Compound  Space group  System  Method  Remark  Result
Ni4MgDy  No. 216  -  r2SCAN  4f moments left out; the magnetic order is undecided  magnetization M 0.04 μB/atom
Pd4Ni4W3  No. 12  -  r2SCAN  -  compression modulus 250 GPa
AlPt8Ti7Si8  No. 216  -  a learned potential, on slabs that it relaxed and DFT didn't  -  weighted surface energy ⟨γ⟩ from the Wulff construction (slabs optimised with an ML potential, not with DFT) 2.15 J/m2; relative area of the predominant {hkl} family on the equilibrium crystal shape (ECS), from MLIP-optimized slabs without DFT reoptimization 72 %; flatness of the Wulff construction from slabs optimized with a machine-learned interatomic potential and not with DFT 1; equilibrium crystal shape (ECS) elongation from MLFF-relaxed slabs without DFT relaxation 1; equilibrium morphology sphericity (slabs optimised by ML potential, not by DFT) 0.93
Ir2ScBa2O2  No. 139  -  r2SCAN  -  calculated band gap 0.00 eV
AlSc2Cu3O6  No. 182  -  r2SCAN  -  magnetization M 0.00 μB/atom
AlTa3C2  No. 194  face: (0 0 1)  r2SCAN+rVV10, with faces that a learned potential relaxed and DFT didn't  -  energy of formation of a 5 nm nanocrystal based on surface slabs optimised with an ML potential instead of DFT -0.375 eV/atom
Sr2(AsO4)Cl  Pbcm  -  HSE06  -  calculated smallest direct gap 5.96 eV
SbSeO3F3  No. 12  -  vdW-DF-cx  -  cell volume per atom 16.1 Å3/atom
ZrOs2Si2  I4/mmm  -  r2SCAN  -  magnetization M 0.00 μB/atom
RuIr3O8  Immm  -  r2SCAN  -  G 108 GPa; E-modulus 288 GPa
Al9La2  No. 63  -  r2SCAN, from the Fermi surface  -  average Drude plasma frequency 3.69 eV
PtMn3B4  No. 47  element: Pt  r2SCAN  -  surface energy γ of the lowest-energy face in its most stable termination 2.18 J/m2
Th2LiN3  No. 71  -  HSE06  -  calculated smallest direct gap 1.08 eV; bandgap calculated with spin–orbit coupling (SOC) 0.08 eV
AuTaTiB  No. 63  -  r2SCAN  -  cell volume per atom 13.9 Å3/atom
Al2Mg2Si6C7O3(0001) surface  No. 164  -  r2SCAN+rVV10  -  surface energy per unit area 3.07 J/m2
bowieite (rhodium(III) sulfide)  -  (1 0 0) slab  r2SCAN+rVV10  -  ionisation energy 5.28 eV
L12 Ir3Pa  -  -  r2SCAN  -  compression modulus 275 GPa
Y4AlN3  P63/mmc  (10-12) surface  r2SCAN+rVV10  -  work function Φ 2.87 eV
Zr3Ni12In  P-4m2  -  r2SCAN  -  cell volume per atom 12.8 Å3/atom
InBiBa2S5(1 1 2) surface  No. 36  -  r2SCAN+rVV10  -  surface energy per unit area 0.70 J/m2
CoTc7W3Si5  No. 160  -  r2SCAN  -  G 103 GPa; E-modulus 274 GPa
Co5Mo6Si2  No. 12  -  r2SCAN  -  largest site-resolved magnetic moment 1.08 μB; saturation magnetization 0.00 T; modulus of the electron spin polarization P(E_F) 0.00 %; FM stabilisation energy against the most favourable competing order -5 meV per magnetic atom
tuite (tricalcium phosphate)  -  (11-20) slab  r2SCAN  -  surface energy per unit area 0.86 J/m2
Al4Zr2C5  No. 166  -  r2SCAN  -  G 138 GPa; E-modulus 334 GPa